Calculated properties

- cubic NbO in Pm$\bar{3}$m, neutral niobium monovacancy, Nb-rich conditions: r²SCAN formation energy before geometry optimization 2.16 eV, Δμ$_{tot}$ 0.0 Bohr magnetons
- cooperite (PtS), fluorine at the sulfur position, at the chemical potential limit most favorable to the defect: r2SCAN with HSE06 band edges defect formation energy at mid-gap 1.30 eV
- theta-Al$_{2}$O$_{3}$, hydrogen interstitial complexed with a hydrogen interstitial: HSE06 binding energy of the complex ($\mathrm{H_{i}}^{+}$ + $\mathrm{H_{i}}^{+}$ ⇌ ($\mathrm{H_{i}}$-$\mathrm{H_{i}}$)$^{2+}$, positive if bound) -0.44 eV, binding energy of the complex ($\mathrm{H_{i}}^{-}$ + $\mathrm{H_{i}}^{+}$ ⇌ ($\mathrm{H_{i}}$-$\mathrm{H_{i}}$)$^{0}$, positive if bound) 1.34 eV, binding energy of the complex ($\mathrm{H_{i}}^{-}$ + $\mathrm{H_{i}}^{-}$ ⇌ ($\mathrm{H_{i}}$-$\mathrm{H_{i}}$)$^{2-}$, positive if bound) -0.10 eV
- zinc blende Si$_{0.5}$Ge$_{0.5}$, antimony at the silicon position complexed with phosphorus at the germanium position, alloy with ordered site occupancy: HSE06 (remark: P_Ge–Sb_Si(+2) can rearrange into a lower defect) total magnetic moment in charge state +2 0 Bohr magnetons
- monoclinic VAgTeO$_{5}$ in P2$_{1}$/c, (010) surface plane, Ag (out of AgO) termination above O (out of AgO), O, V, O, Te, O and O, from the bulk band edges: HSE06 valence band maximum below the vacuum level 7.2 eV
- monoclinic PuPbCsS$_{3}$ in P2$_{1}$/m: r2SCAN+rVV10 magnitude of the Pu spin magnetic moment with spin-orbit coupling 4.55 Bohr magnetons, total spin magnetic moment with spin-orbit coupling 4.84 μB per formula unit
- triclinic UBa$_{2}$Na$_{2}$O$_{2}$S$_{4}$ in P$\bar{1}$, nitrogen at the sulfur position, 2i site at (0.1, 0.2, 0.62), under the growth conditions most favorable for the defect: r2SCAN with HSE06 band edges defect formation energy ΔH$_{D}$,q (q = +1, E$_{F}$ = E$_{V}$) 3.35 eV, defect formation energy ΔH$_{D}$,q (q = 0, E$_{F}$ = E$_{V}$) 3.67 eV, defect formation energy ΔH$_{D}$,q (q = -1, E$_{F}$ = E$_{V}$) 4.53 eV
- cubic Laves phase LaAl2 in Fd-3m, (110) surface, ending in half a plane of Al over LaAl: r²SCAN E$_{surf}$ 1.2 J/m^2
- leiteite (ZnAs$_{2}$O$_{4}$), (001) surface plane, O termination above As$_{2}$O, from the bulk band edges: r2SCAN+rVV10 valence band maximum below the vacuum level 6.2 eV
- InAl3N4 in Cm, Al migration by the interstitial mechanism, charge: 3, path: the easiest: r2SCAN on a learned potential's paths migration energy 1.25 eV
- monoclinic ordered BeGeAs$_{1.5}$P$_{0.5}$ in C2, lithium at the beryllium position, at the chemical potential limit most favorable to the defect: r2SCAN with HSE06 band edges defect formation energy ΔH$_{D}$,q (q = 0, E$_{F}$ = E$_{V}$) 1.36 eV, defect formation energy ΔH$_{D}$,q (q = -1, E$_{F}$ = E$_{V}$) 1.40 eV
- tetragonal Sn$_{2}$TiO$_{4}$ in P4$_{2}$/mbc, chlorine at the oxygen position, Wyckoff site 8h, x = 0.1, y = 0.62, z = 0: r2SCAN with HSE06 band edges (0/+) charge transition level above the VBM 1.41 eV, (0/+) charge transition level below the CBM 0.55 eV
- weberite-type FeMgAg$_{2}$F$_{7}$, (013) surface plane, 2 F termination above 2 F and AgMg$_{2}$Fe, from the bulk band edges: r2SCAN+U valence band maximum below the vacuum level 6.7 eV
- orthorhombic GeSb$_{2}$Te$_{4}$ in Pbam, (100) surface plane, Sb termination above Te and Te, from the bulk band edges: r2SCAN+rVV10 valence band maximum below the vacuum level 4.4 eV
- MgP2 in P43212, P vacancy, site 8b at 0.02 0.02 0.63: r2SCAN with HSE06 band edges number of singly occupied orbitals in the +1 charge state 0.00, number of singly occupied orbitals in the 0 charge state 1, number of singly occupied orbitals in the -1 charge state 0.00
- cubic Rh$_{3}$ScB in Pm$\bar{3}$m, (110) surface plane, ScRhB termination above 2 Rh: r²SCAN workfunction 3.9 eV
- rhombohedral Bi$_{8}$Te$_{3}$ in R$\bar{3}$m, (01$\bar{1}$2) surface plane, Bi termination above Te and Bi: r2SCAN+rVV10 workfunction 4.2 eV
- monoclinic WZn$_{2}$O$_{4}$ in C2/c, (110) surface plane, Zn termination above O, from the bulk band edges: HSE06 valence band maximum below the vacuum level 4.3 eV
- orthorhombic As$_{2}$SO$_{6}$ in P2$_{1}$2$_{1}$2, small electron polaron: r2SCAN+rVV10 polaron self-trapping energy 1.25 eV, trap level below the conduction band edge 3.77 eV, lattice distortion energy 2.52 eV
- Ba$_{3}$Mn$_{1.5}$V$_{0.5}$O$_{8}$ in R$\bar{3}$m, random solid solution: r2SCAN+U mean atomic volume 16 A^3/atom
- orthorhombic Cu$_{3}$Ba$_{2}$LiO$_{6}$ in Fmmm, (001) surface plane, 2 O termination above Li, from the bulk band edges: r²SCAN (remark: The ionisation energy lies outside the usual range, so it may be wrong) valence band maximum below the vacuum level 5.2 eV
- tetragonal IrRuBa$_{2}$Ge$_{2}$ in P$\bar{4}$m2: r2SCAN+rVV10 mean atomic volume 26 A^3/atom
- antifluorite Mg$_{2}$Ge in Fm$\bar{3}$m, zinc at the magnesium position, at the chemical potential limit most favorable to the defect: r2SCAN with HSE06 band edges defect formation energy ΔH$_{D}$,q (q = 0, E$_{F}$ = E$_{V}$) 0.21 eV
- tetragonal CoFeLa$_{2}$Si$_{2}$ in P$\bar{4}$m2, (001) surface plane, La termination above Si: r²SCAN workfunction 2.1 eV
- HT-clinoenstatite MgSiO$_{3}$, aluminum at the silicon position: r2SCAN with HSE06 band edges number of singly occupied orbitals in the +2 charge state 1, number of singly occupied orbitals in the +1 charge state 0.00, number of singly occupied orbitals in the 0 charge state 1, number of singly occupied orbitals in the -1 charge state 0.00
- monoclinic Y$_{3}$LaO$_{6}$ in C2, (001) surface plane, LaO$_{2}$ termination above YO, from the bulk band edges: HSE06 valence band maximum below the vacuum level 5.6 eV
- orthorhombic Pt$_{3}$Rb$_{2}$S$_{4}$ in Fmmm, rubidium monovacancy, at the chemical potential limit most favorable to the defect: r2SCAN+rVV10 with HSE06 band edges (remark: further charges may be stable) defect formation energy ΔH$_{D}$,q (q = 0, E$_{F}$ = E$_{V}$) 1.30 eV, defect formation energy ΔH$_{D}$,q (q = -1, E$_{F}$ = E$_{V}$) 1.75 eV
- tetragonal Ga$_{4}$Co$_{2}$Mn in P4/mmm, isolated Fe impurity: r²SCAN (remark: it replaces Co) solution energy referenced to the solute chemical potential at saturation 0.24 eV, solute relaxation volume 2.2 Å³ per solute atom, μ$_{solute}$ 2.4 Bohr magnetons
- L21 MnCo$_{2}$Si, isolated Ga impurity: r²SCAN (remark: it replaces Si; with a chemical potential of -1.51 eV for the replaced atom) impurity solution energy relative to its pure element -0.56 eV
- CuPt-ordered GaAs$_{0.5}$P$_{0.5}$, chromium at the gallium position, 3a (0, 0, 0), allowed μ$_{i}$ giving the lowest defect ΔH$_{f}$: r2SCAN with HSE06 band edges defect formation energy at mid-gap 1.61 eV
- tetragonal Pd$_{2}$La$_{2}$O$_{5}$ in P4$_{2}$/m, nitrogen at the oxygen position, lattice site 8k, frac. coords. 0.2 0.59 0.24, growth environment most conducive to this defect: r2SCAN with HSE06 band edges defect formation energy ΔH$_{D}$,q (q = +1, E$_{F}$ = E$_{V}$) 2.51 eV, defect formation energy ΔH$_{D}$,q (q = 0, E$_{F}$ = E$_{V}$) 3.02 eV, defect formation energy ΔH$_{D}$,q (q = -1, E$_{F}$ = E$_{V}$) 4.64 eV
- rhombohedral PtZnSr$_{3}$O$_{6}$ in R$\bar{3}$c, lithium at the strontium position, at the chemical potential limit most favorable to the defect: r2SCAN with HSE06 band edges (remark: further charges may be stable) defect formation energy ΔH$_{D}$,q (q = 0, E$_{F}$ = E$_{V}$) 1.69 eV, defect formation energy ΔH$_{D}$,q (q = -1, E$_{F}$ = E$_{V}$) 2.47 eV